Task: estimate the r2SCAN+rVV10 result for the reaction SiH4(g) → SiH3* + H* (dissociative adsorption) at two neighbouring atoms of a step's edge (bare Si and bare Si) on otherwise H-passivated Si(001)-2×1 surface with non-rebonded SB steps (4.73 nm² surface cell) (remark: this method missed its lab check on barriers; a spin crossing wasn't calculated).
Answer: forward reaction barrier from the adsorbed state 0.17 eV, transition-state energy relative to the separated reactants -0.04 eV, reverse activation energy 2.24 eV and max(Ej − Ei) over all states i and later states j of the reaction path 0.17 eV

Task: estimate the rev-vdW-DF2//r2SCAN+rVV10 result for the reaction N-H* + MoF6 → N-MoF5* + HF (first ligand exchange) on β-phase Si3N4(0001) with surface group densities of 6.0 nm⁻² (NH2) and 6.0 nm⁻² (NH) (1.50 nm² surface cell) (remark: r2SCAN+rVV10 missed its lab check on barriers; a lower path may exist).
Answer: forward reaction barrier from the adsorbed state 1.00 eV, transition-state energy relative to the separated reactants 0.20 eV and ΔE‡_overall, largest rise from any state to a subsequent one, desorption step included 1.00 eV

Q: What does ωB97M-V//r2SCAN+rVV10 give for the reaction O-Sn(NMe2)3* → O-Sn(NMe2)(NMeCH2)* + HNMe2 (hydrogen transfer between ligands; following O-H* + Sn(NMe2)4 → O-Sn(NMe2)3* + HNMe2; the grafted Sn is bonded to one O of the surface) on silanol-terminated SiO2(101) in the α-cristobalite structure, αOH = 4.9 OH/nm² (single silanols only) (1.63 nm² surface cell) (remark: not checked against measurements; a lower path may exist)?
A: The Ea is 2.10 eV.

Q: What does rev-vdW-DF2//r2SCAN+rVV10 give for the reaction Si-H* + MoOCl4 → Si-Cl* + MoHOCl3 on H-terminated 4H-SiC(0001) (one H per surface Si atom) (0.98 nm² supercell) (remark: r2SCAN+rVV10 missed its lab check on barriers; an electron probably moves on adsorption; on the hexagonally stacked one of this polytype's two terraces)?
A: The transition-state energy relative to the adsorbed state is 1.81 eV.